gaseous Ti(CF3)4 (name: tetrakis(trifluoromethyl)titanium) was studied in B2GP-PLYP-D3(BJ)//ωB97X-D3(BJ) (remark: not checked against measurements; spin-contaminated), where its vertical ionization potential equals 11.90 eV.